Calculated properties

With r²SCAN, we obtain for KYMgTe3 in No. 63 a density of 4.23 g/cc, a formation energy with respect to competing phases of 31 meV/atom and a cohesive energy of the solid of 3.69 eV atom⁻¹. Calculations on LiGaSnF6 in R3 with r²SCAN yield a density of 4.23 g/cc and a cohesive energy of the solid of 4.20 eV atom⁻¹. Calculations on CeMnSi2 in No. 63 with r²SCAN yield a density of 5.59 g/cc, a formation energy with respect to competing phases of -21 meV/atom, a cohesive energy of the solid of 4.79 eV atom⁻¹ and a density of states at the Fermi energy of 0.70 per eV per atom. With r²SCAN+rVV10, we obtain for Na2LaBiTe4 in No. 5 a density of 5.61 g/cc, a formation energy with respect to competing phases of 31 meV/atom and a cohesive energy of the solid of 3.48 eV atom⁻¹. Calculations on LiTiCl4 in No. 119 with r²SCAN+rVV10 yield a density of 2.53 g/cc, a formation energy with respect to competing phases of 69 meV/atom and a cohesive energy of the solid of 3.93 eV atom⁻¹. With r²SCAN+U, we obtain for LiNi4O5 in No. 87 a density of 6.06 g/cc, a formation energy with respect to competing phases of 20 meV/atom and a density of states at the Fermi energy of 0.15 per eV per atom. With r²SCAN, we obtain for RbKO in F-43m a density of 3.30 g/cc, a formation energy with respect to competing phases of 12 meV/atom and a cohesive energy of the solid of 2.58 eV atom⁻¹. Calculations on cesium nitrate in No. 186 with r²SCAN+rVV10 yield a density of 3.36 g/cc, a formation energy with respect to competing phases of 28 meV/atom and a cohesive energy of the solid of 3.94 eV atom⁻¹. Experimentally, CsNO3 (α) has a density of 3.685 g/cm³ (293 K). Calculations on tellurium trioxide in No. 62 with r²SCAN yield a density of 6.18 g/cc, a formation energy with respect to competing phases of 17 meV/atom and a cohesive energy of the solid of 3.61 eV atom⁻¹. Experiment gives TeO3 (α) a density of 5.07 g/cm³. With r²SCAN+rVV10, we obtain for TlAu2SeBr in No. 11 a density of 9.06 g/cc, a formation energy with respect to competing phases of 128 meV/atom and a cohesive energy of the solid of 3.12 eV atom⁻¹. With GGA-PBEsol, we obtain for NaNbTe2 in No. 194 a density of 6.24 g/cc. With r²SCAN+rVV10, we obtain for Cr3Ga in No. 166 a density of 7.16 g/cc and a cohesive energy of the solid of 3.63 eV atom⁻¹. With r²SCAN, we obtain for Mn2Co4GaAl in No. 123 a density of 8.06 g/cc, a formation energy with respect to competing phases of 5 meV/atom, a cohesive energy of the solid of 4.26 eV atom⁻¹ and a density of states at the Fermi energy of 0.52 per eV per atom. Calculations on alpha-Fe2O3 in R-3c with r²SCAN yield a density of 5.13 g/cc and a cohesive energy of the solid of 5.10 eV atom⁻¹. In experiments on Fe2O3 (R-3c), the density is 5200 kg/m³ (hematite, 293 K) and the cohesive energy is 4.97 eV per atom (rhombohedral, atomization enthalpy at 298 K, thermochemical cycle). Calculations on strontium sulfate in No. 63 with GGA-PBE yield a density of 3.36 g/cc and a cohesive energy of the solid of 5.08 eV atom⁻¹. Measurements on SrSO4 (celestite, Pnma) find a density of 3.9 g/cm³. With r²SCAN+rVV10, we obtain for CsAgHgTe2 in No. 67 a density of 6.43 g/cc, a formation energy with respect to competing phases of 50 meV/atom and a cohesive energy of the solid of 2.46 eV atom⁻¹. Calculations on PtSiS in No. 29 with r²SCAN yield a density of 8.65 g/cc, a formation energy with respect to competing phases of -66 meV/atom and a cohesive energy of the solid of 5.26 eV atom⁻¹. With r²SCAN+rVV10, we obtain for AgTe2I in No. 14 a density of 6.07 g/cc, a formation energy with respect to competing phases of -7 meV/atom and a cohesive energy of the solid of 2.56 eV atom⁻¹. Calculations on Ca2Lu2S5 in Amm2 with r²SCAN+rVV10 yield a density of 4.78 g/cc, a formation energy with respect to competing phases of 53 meV/atom and a cohesive energy of the solid of 5.58 eV atom⁻¹. With r²SCAN+rVV10, we obtain for Mn2CrO6 in P42/mnm a density of 5.19 g/cc, a formation energy with respect to competing phases of 14 meV/atom and a cohesive energy of the solid of 5.20 eV atom⁻¹. Calculations on Ta3Os2C3 in No. 139 (no spin) with r²SCAN yield a density of 16.57 g/cc, a cohesive energy of the solid of 8.27 eV atom⁻¹ and a density of states at the Fermi energy of 0.377 per eV per atom. Calculations on K2BaSnSe4 in Fddd with GGA-PBE yield a density of 3.82 g/cc, a formation energy with respect to competing phases of 20 meV/atom and a cohesive energy of the solid of 3.33 eV atom⁻¹. As measured, K2BaSnSe4 (trigonal) has a density of 4.142 g/cm³ (single crystal, 153 K, calculated from X-ray cell). With r²SCAN+U, we obtain for Li2Fe2(SO4)2F3 in No. 146 a density of 3.12 g/cc and a formation energy with respect to competing phases of 36 meV/atom. Calculations on cadmium telluride in No. 181 with r²SCAN yield a density of 6.34 g/cc, a formation energy with respect to competing phases of 97 meV/atom and a cohesive energy of the solid of 2.14 eV atom⁻¹. Experimentally, CdTe (F-43m) has a cohesive energy of 2.06 eV per atom (heats of formation). Experimentally, CdTe (cubic, F-43m) has a density of 5.85 g/cm³. Calculations on Ca2Al2SiO7 in P21 with r²SCAN yield a density of 3.06 g/cc, a formation energy with respect to competing phases of -1 meV/atom and a cohesive energy of the solid of 6.31 eV atom⁻¹. In the lab, Ca2Al2SiO7 (gehlenite, P-421m) shows a density of 3.038 g/cm³ (298 K, specific gravity). Calculations on Mg3Co4Ge4 in Immm with r²SCAN yield a density of 6.00 g/cc and a density of states at the Fermi energy of 0.57 per eV per atom. Calculations on Cs2RbHfF7 in No. 127 with r²SCAN yield a density of 4.78 g/cc, a formation energy with respect to competing phases of 36 meV/atom and a cohesive energy of the solid of 4.86 eV atom⁻¹. Calculations on SrCa2MoO6 in P21/c with r²SCAN yield a density of 4.38 g/cc, a formation energy with respect to competing phases of 84 meV/atom and a cohesive energy of the solid of 5.73 eV atom⁻¹. Calculations on Y2NiO4 in No. 139 with r²SCAN yield a density of 6.01 g/cc, a formation energy with respect to competing phases of 194 meV/atom and a cohesive energy of the solid of 6.37 eV atom⁻¹. With GGA-PBE, we obtain for KBaVS4 in P21/m a density of 2.81 g/cc, a formation energy with respect to competing phases of -42 meV/atom and a cohesive energy of the solid of 4.31 eV atom⁻¹. With r²SCAN, we obtain for LaCu2 in No. 191 a density of 7.13 g/cc, a formation energy with respect to competing phases of -45 meV/atom, a cohesive energy of the solid of 4.10 eV atom⁻¹ and a density of states at the Fermi energy of 0.58 per eV per atom. Calculations on LaPt2B in No. 180 with GGA-PBE yield a density of 12.49 g/cc, a formation energy with respect to competing phases of -12 meV/atom, a cohesive energy of the solid of 6.31 eV atom⁻¹ and a density of states at the Fermi energy of 0.28 per eV per atom.